Computed values

Within r2SCAN meta-GGA, Sr5AgGa2 [I4/mcm] is found to have a formation energy of -0.31 eV per atom. LiAgHfCl₆ [P-31c] was studied in r2SCAN meta-GGA, where its formation energy equals -1.80 eV per atom. FrLiZnSe₂ [I-4m2] was studied in r2SCAN+rVV10, where its formation energy equals -1.25 eV per atom. Ti₇In₅ [C2/m] was studied in r2SCAN meta-GGA, where its formation energy equals -0.15 eV per atom. galenobismutite (PbBi₂S₄) was studied in r2SCAN+rVV10, where its formation energy equals -0.52 eV per atom. Within r2SCAN+rVV10, In₆SnI₈ [R-3] is found to have a formation energy of -0.47 eV per atom. Ca₂Ag₂Au [C2/m] was studied in r2SCAN meta-GGA, where its formation energy equals -0.46 eV per atom. HfSe [I4₁md] was studied in r2SCAN meta-GGA, where its formation energy equals -1.30 eV per atom. Ba₃TlBr [P2₁/m] was studied in r2SCAN+rVV10, where its formation energy equals -1.01 eV per atom. Na2In [C2221] was studied in r2SCAN meta-GGA, where its formation energy equals -0.18 eV per atom. Ca₃Pt₉SiB₂ [P-3m1] was studied in r2SCAN meta-GGA, where its formation energy equals -0.79 eV per atom. ScNi4Ir [F-43m] was studied in r2SCAN meta-GGA, where its formation energy equals -0.31 eV per atom. Within r2SCAN meta-GGA, Yb₈Tl₃ [P-1] is found to have a formation energy of -0.34 eV per atom. ScFe₂BP [I4mm] was studied in r2SCAN meta-GGA, where its formation energy equals -0.68 eV per atom. AgCu₂TeSe [P2₁/m] was studied in r2SCAN meta-GGA, where its formation energy equals -0.10 eV per atom. Rb₃Ta₂AsS₁₁ [Cc] was studied in r2SCAN+rVV10, where its formation energy equals -1.00 eV per atom. Within r2SCAN meta-GGA, Mg₇Ga₅ [C2/m] is found to have a formation energy of -0.06 eV per atom. ordered Hf₀.₅Zr₄.₅In [P4/mmm] was studied in r2SCAN meta-GGA, where its formation energy equals -0.18 eV per atom. ZrPS [P4/nmm] was studied in r2SCAN meta-GGA, where its formation energy equals -1.41 eV per atom. NiIr₂ [Cmcm] was studied in r2SCAN meta-GGA, where its formation energy equals 0.06 eV per atom. Within r2SCAN+rVV10, Cs2Y2ZrSe6 [C2/m] is found to have a formation energy of -1.93 eV per atom. Within r2SCAN+rVV10, Na₃La₃PaS₈ [R-3m] is found to have a formation energy of -2.07 eV per atom. Tb4RhIn [F-43m] was studied in r2SCAN meta-GGA, where its formation energy equals -0.64 eV per atom. Ba₂Cu₄SnSb₃ [P-4m2] was studied in r2SCAN meta-GGA, where its formation energy equals -0.52 eV per atom. Y₃Ni₂Ir₇ [R-3m] was studied in r2SCAN meta-GGA, where its formation energy equals -0.67 eV per atom. UTe₂Br [C2/m] was studied in r2SCAN+rVV10, where its formation energy equals -0.99 eV per atom. B₂F₄ [P2₁/c] was studied in r2SCAN+rVV10, where its formation energy equals -2.54 eV per atom. CaAuSi [Pnma] was studied in r2SCAN meta-GGA, where its formation energy equals -0.70 eV per atom. Within r2SCAN meta-GGA, Y₂Pt₃P [Fmmm] is found to have a formation energy of -1.30 eV per atom. ScHf₂NbC₄ [P2/m] was studied in r2SCAN meta-GGA, where its formation energy equals -0.90 eV per atom. Within r2SCAN meta-GGA, Ti₂Co₂Rh₂ZnAl [P-4m2] is found to have a formation energy of -0.70 eV per atom. Within r2SCAN meta-GGA, Ca2CePuN4 [P2/m] is found to have a formation energy of -1.49 eV per atom.